DFT results

## α-quartz germanium(IV) oxide, Hf incorporated on the Ge sublattice complexed with a Ge monovacancy (Hf<sub>Ge</sub>–V<sub>Ge</sub>), charge -1, spin 1/2, about C1 symmetry, nucleus: Ge with 4 O at 1.73 to 1.85 Å, 2.73 Å from the atom with the most spin
r2SCAN on HSE06 geometries results
⁷³Ge quadrupolar coupling constant: -28.2 MHz
∫(ρ↑ − ρ↓) dV over the atom's Voronoi cell: -0.003 electrons

## hexagonal La2O3 (P-3m1), F on O's site next to Ge on La's site, charge -1, spin 1/2, on the O site with 4 La at a mean 2.39 Å, about C1 symmetry, nucleus: Ge with 2 O at 1.93 to 1.99 Å and 1 La at 3.24 Å, part of the defect and with the most spin
DD-PBE0 on HSE06 geometries results
remark: this charge is never the stable one; the sign means little, as η is near 1
⁷³Ge quadrupolar coupling constant: 48.6 MHz